First-principles data

| Compound | Space group | Functional | Remark | Result |
|---|---|---|---|---|
| Ba2CuAgAu6 | C2/m | r²SCAN | - | nearest neighbours (Cu–Au) 2.58 Å; nearest neighbours (Ag–Au) 2.76 Å; nearest neighbours (Ba–Au) 3.27 Å |
| Li2HfBr6 | P-31m | HSE06 | - | computed least direct gap 4.44 eV; computed band gap with spin-orbit coupling 4.13 eV; computed least direct gap with spin-orbit coupling 4.23 eV |
| Zr3Au2 | P4/mmm | r²SCAN | - | net moment 0.1 μB per atom |
| BiMn2O2(AsO4) | Pnma | r2SCAN+U | - | electron mass (along b) 0.50 m_e; electron mass (along c) 0.90 m_e |
| Fe4O3F5 | P-1 | r2SCAN+U | - | electrons per atom (filled shells, Fe 3d) 5.8; band centre from the valence band top (filled shells, Fe 3d) -6.02 eV; electrons per atom (filled shells, O 2p) 5.2; band centre from the valence band top (filled shells, O 2p) -3.67 eV; electrons per atom (filled shells, F 2p) 5.7; band centre from the valence band top (filled shells, F 2p) -5.73 eV |
| Zr3RhPt2ZnAl2 | Amm2 | r²SCAN | - | volume 17 Å³ per atom |
| Ni3Sn4 | C2/m | r²SCAN | - | states at the Fermi level 0.39 per eV per atom |
| NaLa2CuS4 | Cmcm | r2SCAN+SOC | - | r2SCAN gap with the coupling 1.28 eV |
| Na5I4Br | I4/mmm | r2SCAN+rVV10 | - | energy of formation -1.5 eV per atom |
| CoFeS4 | P2/m | r²SCAN | - | computed whole band gap of the insulating spin 1.45 eV |
| ordered Sr1.5Ca0.5Ag | C2/m | r²SCAN | - | nearest neighbours (Ag–Ag) 2.87 Å; nearest neighbours (Ca–Ag) 3.17 Å; nearest neighbours (Sr–Ag) 3.26 Å |
| Sm3Sb5O12 | I-43m | HSE06 | 4f levels left out | computed band gap 4.3 eV |
| Ba8V7O22 | C2/m | HSE06 | - | sizes of the largest moments within atomic spheres (V) 1.50 μB |
| Ba2Cu(PO4)2 | C2/m | r2SCAN+U | - | electrons per atom (filled shells, O 2p) 5.1; band centre from the valence band top (filled shells, O 2p) -2.57 eV |
| KCuMn2Br8 | P-3 | r2SCAN+U+rVV10 | - | states at the Fermi level 0.15 per eV per atom |
| BaAg2CrS4 | I-42m | r²SCAN | - | electron mass (in the ab plane) 2.7 m_e; electron mass (along c) 1.7 m_e |
| Ce2N2Te | I4/mmm | HSE06 | - | computed least direct gap 1.47 eV; computed band gap with spin-orbit coupling 1.17 eV; computed least direct gap with spin-orbit coupling 1.17 eV |
| GaMo4Te8 | F-43m | r2SCAN+rVV10 | - | net moment 0.1 μB per atom |
| Ca2GaN | P21/m | r²SCAN | - | colour CIELAB (L*) 65; colour CIELAB (a*) -1; colour CIELAB (b*) 0.00; colour CIELAB (C*) 1 |
| TiAgIn | Cmcm | r²SCAN | - | energy of formation -0.1 eV per atom |
| La5Bi4S | Immm | r2SCAN+rVV10 | - | unscreened plasma energy of free electrons 2.44 eV; least unscreened plasma energy over polarisations 1.98 eV; lowest plasmon 0.75 eV; width of clear window above plasmon 0.00 eV; sunlight absorbed by an opaque piece 64 %; daylight through a 10 nm film 39 % |
| Pt2Cu3Ga | C2/c | r²SCAN | - | nearest neighbours (Cu–Cu) 2.35 Å; nearest neighbours (Cu–Ga) 2.38 Å; nearest neighbours (Pt–Cu) 2.67 Å |
| CsRb2SbSe4 | I-4 | r2SCAN+rVV10 shifted to the HSE06 gap | - | refractive index at long wavelengths 1.98; electronic permittivity 3.90; refractive index at 589 nm 2.09; birefringence at long wavelengths 0.034; birefringence at 589 nm 0.033; onset of direct absorption at 1 per μm 3.01 eV |
| LaCu8Al4 | I4/mmm | r²SCAN | - | energy of formation -0.2 eV per atom |
| Ca2PaS4 | Pbam | r²SCAN | - | nearest neighbours (Pa–S) 2.71 Å; nearest neighbours (Ca–S) 2.87 Å |
| FeAu2F8 | P2_1/c | r2SCAN+U | - | states at Fermi level with spin-orbit coupling 0.29 per eV per atom |
| PdPt2In4 | R-3m | r²SCAN | - | states at the Fermi level per eV per atom of its element (Pd 4d) 0.19; states at the Fermi level per eV per atom of its element (Pt 5d) 0.25; states at the Fermi level per eV per atom of its element (In 5s) 0.11; states at the Fermi level per eV per atom of its element (In 5p) 0.46 |
| Mg9In2Al | P4/mmm | r²SCAN | - | shear modulus 24.3 GPa; Young's modulus 61.9 GPa; Poisson ratio 0.28; density 3.03 g/cm³; hydrostatic bulk modulus 45.9 GPa; universal anisotropy index 0.09 |
| GdIn | P4/mmm | r²SCAN | - | field gradient Vzz (Gd) 1.05 ×10²¹ V/m²; field gradient's asymmetry (Gd) 0.00; quadrupole coupling size (Gd) 32.1 MHz; highest NQR line (Gd) 16.1 MHz; field gradient Vzz (In) -14.9 ×10²¹ V/m²; field gradient's asymmetry (In) 0.00 |
| Ti8PdAu3 | P4/mmm | r²SCAN | - | interband ε2 (3 eV) 11; interband ε2 (5 eV) 8.3 |
| Bi3TiTaO9 | P21 | r²SCAN | - | electron density of states mass 2.5 m_e; effective density of conduction states at 300 K 9.9e+19 per cm³; distance to the next conduction band 0.01 eV; hole mass 3.5 m_e; hole density of states mass 6.0 m_e; effective density of valence states at 300 K 3.7e+20 per cm³ |
| C16H17NO3S2 | P-1 | r2SCAN+rVV10 | - | mean electron mass 2.80 electron masses |